Computed values

Rb2PdF2Cl2 (space group Pmm2, No. 25) | HSE06 | calculated Eg 3.19 eV
MoIr (space group P4/mmm) | r²SCAN | electronic density of states near the Fermi level (within about 0.4 eV) 0.556 states/eV per atom